First-principles data

RuO4 adsorbed on β-Si₃N₄(0001) functionalized with Si-H (6.0 nm⁻²) and NH (6.0 nm⁻²) (1.50 nm² supercell) was studied in transition-state theory on optB88-vdW//r2SCAN+rVV10 (remark: not checked against measurements; an electron probably moves on adsorption), where its Arrhenius activation energy of molecular desorption (250 °C) equals 0.47 eV, its log10 of the rate constant of molecular desorption in s⁻¹ (150 °C) equals 9.5, its log10 of the rate constant of molecular desorption in s⁻¹ (250 °C) equals 10.6, its log10 of the rate constant of molecular desorption in s⁻¹ (350 °C) equals 11.3 and its log10 of the rate constant of molecular desorption in s⁻¹ (450 °C) equals 11.8.
Within transition-state theory on rev-vdW-DF2//r2SCAN+rVV10, WF6 adsorbed on amorphous HfO₂ with 6.7 OH/nm² (1.19 nm² supercell) (remark: not checked against measurements; includes a rearrangement of the surface; one patch of a glass that a learned potential made) is found to have a Arrhenius activation energy of molecular desorption (250 °C) of 1.82 eV, a log10 of the rate constant of molecular desorption in s⁻¹ (150 °C) of -4.3, a log10 of the rate constant of molecular desorption in s⁻¹ (250 °C) of -0.1, a log10 of the rate constant of molecular desorption in s⁻¹ (350 °C) of 2.7 and a log10 of the rate constant of molecular desorption in s⁻¹ (450 °C) of 4.7.
Bis(tert-butylimido)bis(dimethylamido)molybdenum adsorbed on a full inhibitor layer of butylphosphonic acid (bound by BuPO3H2 + OH* → PC4H10O3* + H2O; 3.4 per nm²), less one molecule per cell, on amorphous SiO₂ with 4.1 OH/nm² (1.45 nm² supercell) was studied in transition-state theory on rev-vdW-DF2//r2SCAN+rVV10 (remark: not checked against measurements; one patch of a glass that a learned potential made; the slab has a lower form; with estimated vibrations), where its Arrhenius activation energy of molecular desorption (250 °C) equals 0.85 eV, its log10 of the rate constant of molecular desorption in s⁻¹ (150 °C) equals 9.6, its log10 of the rate constant of molecular desorption in s⁻¹ (250 °C) equals 11.6 and its log10 of the rate constant of molecular desorption in s⁻¹ (350 °C) equals 12.8.
Within transition-state theory on optB88-vdW//r2SCAN+rVV10, HfCl4 adsorbed on a full inhibitor layer of trichloro(propyl)silane (bound by Si(nPr)Cl3 → SiC3H7* + 3 Cl*; 1.3 per nm²) on W (110), bare (1.48 nm² supercell) (remark: not checked against measurements; with estimated vibrations) is found to have a Arrhenius activation energy of molecular desorption (250 °C) of 0.92 eV, a log10 of the rate constant of molecular desorption in s⁻¹ (150 °C) of 7.3, a log10 of the rate constant of molecular desorption in s⁻¹ (250 °C) of 9.4 and a log10 of the rate constant of molecular desorption in s⁻¹ (350 °C) of 10.9.
SiH3Cl adsorbed on unpassivated, adsorbate-free p(2x2) Ge(100) with asymmetric surface dimers (1.28 nm² supercell) was studied in transition-state theory on rev-vdW-DF2//r2SCAN+rVV10 (remark: this method missed its lab check on desorption), where its Arrhenius activation energy of molecular desorption (250 °C) equals 0.28 eV, its log10 of the rate constant of molecular desorption in s⁻¹ (150 °C) equals 11.7, its log10 of the rate constant of molecular desorption in s⁻¹ (250 °C) equals 12.4, its log10 of the rate constant of molecular desorption in s⁻¹ (350 °C) equals 12.8 and its log10 of the rate constant of molecular desorption in s⁻¹ (450 °C) equals 13.1.
Within transition-state theory on HSE06-D3(BJ)//r2SCAN+rVV10, bis(ethylcyclopentadienyl)ruthenium adsorbed on a full inhibitor layer of (dimethylamino)trimethylsilane (bound by SiMe3(NMe2) + H* → SiC3H9* + C2H7N; 2.7 per nm²), less one molecule per cell, on amorphous Al₂O₃ with 7.2 OH/nm² (1.11 nm² supercell) (remark: not checked against measurements; one patch of a glass that a learned potential made; the slab has a lower form; with estimated vibrations) is found to have a Arrhenius activation energy of molecular desorption (250 °C) of 0.94 eV, a log10 of the rate constant of molecular desorption in s⁻¹ (150 °C) of 7.0, a log10 of the rate constant of molecular desorption in s⁻¹ (250 °C) of 9.2 and a log10 of the rate constant of molecular desorption in s⁻¹ (350 °C) of 10.6.
Tetrakis(dimethylamido)hafnium adsorbed on a full inhibitor layer of aniline (bound by aniline + OH* → C6H6N* + H2O; 3.6 per nm²) on wurtzite CoO(0001) with 5.7 bridging OH per nm² (a model of cobalt's native oxide) (1.40 nm² cell) was studied in transition-state theory on r2SCAN+rVV10 (remark: not checked against measurements; with estimated vibrations), where its Arrhenius activation energy of molecular desorption (250 °C) equals 0.70 eV, its log10 of the prefactor of molecular desorption in s⁻¹ (250 °C) equals 19.1, its log10 of the rate constant of molecular desorption in s⁻¹ (150 °C) equals 10.7 and its log10 of the rate constant of molecular desorption in s⁻¹ (250 °C) equals 12.4.
2,2,6,6-tetramethyl-3,5-heptanedione (enol) adsorbed on Ru (0001), bare (1.57 nm² supercell) was studied in transition-state theory on r2SCAN+rVV10, where its Arrhenius activation energy of molecular desorption (250 °C) equals 2.54 eV, its log10 of the prefactor of molecular desorption in s⁻¹ (250 °C) equals 20.3, its log10 of the rate constant of molecular desorption in s⁻¹ (150 °C) equals -10.0, its log10 of the rate constant of molecular desorption in s⁻¹ (250 °C) equals -4.2, its log10 of the rate constant of molecular desorption in s⁻¹ (350 °C) equals -0.3 and its log10 of the rate constant of molecular desorption in s⁻¹ (450 °C) equals 2.5.
Bis(ethylcyclopentadienyl)ruthenium adsorbed on a full inhibitor layer of ethanol (bound by EtOH → C2H5O* + ½ H2; 6.7 per nm²), less one molecule per cell, on bare (100) face of TiN (1.78 nm² supercell) was studied in transition-state theory on r2SCAN+rVV10 (remark: not checked against measurements; its electronic state is in doubt; with estimated vibrations), where its Arrhenius activation energy of molecular desorption (250 °C) equals 0.62 eV, its log10 of the prefactor of molecular desorption in s⁻¹ (250 °C) equals 18.2, its log10 of the rate constant of molecular desorption in s⁻¹ (150 °C) equals 10.8 and its log10 of the rate constant of molecular desorption in s⁻¹ (250 °C) equals 12.2.
Within transition-state theory on rev-vdW-DF2//r2SCAN+rVV10, MoOCl4 adsorbed on a full inhibitor layer of 3-hexyne (bound by hexyne → C6H9* + ½ H2; 3.3 per nm²) on Mo (110), bare (1.54 nm² supercell) (remark: not checked against measurements; the adsorbed precursor is ionized, so this holds only at about one per cell; with estimated vibrations) is found to have a Arrhenius activation energy of molecular desorption (400 °C) of 1.43 eV, a log10 of the rate constant of molecular desorption in s⁻¹ (250 °C) of 2.8, a log10 of the rate constant of molecular desorption in s⁻¹ (400 °C) of 5.9 and a log10 of the rate constant of molecular desorption in s⁻¹ (550 °C) of 7.8.
Within transition-state theory on optB88-vdW//r2SCAN+rVV10, HfCl4 adsorbed on a full inhibitor layer of pyridine (bound by pyridine → C5H4N* + H*; 3.8 per nm²) on bare C54-TiSi2(001) (1.57 nm² cell) (remark: not checked against measurements; the slab has a lower form; with estimated vibrations) is found to have a Arrhenius activation energy of molecular desorption (250 °C) of 0.62 eV, a log10 of the rate constant of molecular desorption in s⁻¹ (150 °C) of 10.2, a log10 of the rate constant of molecular desorption in s⁻¹ (250 °C) of 11.6 and a log10 of the rate constant of molecular desorption in s⁻¹ (350 °C) of 12.6.
Within transition-state theory on HSE06-D3(BJ)//r2SCAN+rVV10, bis(acetylacetonato)dicarbonylruthenium adsorbed on Cu2O(100) with 5.6 bridging OH per nm² (a model of copper's native oxide) (1.43 nm² cell) (remark: not checked against measurements) is found to have a Arrhenius activation energy of molecular desorption (250 °C) of 1.10 eV, a log10 of the rate constant of molecular desorption in s⁻¹ (150 °C) of 6.1, a log10 of the rate constant of molecular desorption in s⁻¹ (250 °C) of 8.6, a log10 of the rate constant of molecular desorption in s⁻¹ (350 °C) of 10.3 and a log10 of the rate constant of molecular desorption in s⁻¹ (450 °C) of 11.5.
Within transition-state theory on rev-vdW-DF2//r2SCAN+rVV10, tetrakis(tert-butoxo)hafnium adsorbed on amorphous TiO2 with 4.1 OH per nm² (1.46 nm² cell) (remark: not checked against measurements; crowded by its periodic images; one patch of a glass that a learned potential made) is found to have a Arrhenius activation energy of molecular desorption (250 °C) of 1.90 eV, a log10 of the rate constant of molecular desorption in s⁻¹ (150 °C) of -0.7, a log10 of the rate constant of molecular desorption in s⁻¹ (250 °C) of 3.7, a log10 of the rate constant of molecular desorption in s⁻¹ (350 °C) of 6.6 and a log10 of the rate constant of molecular desorption in s⁻¹ (450 °C) of 8.7.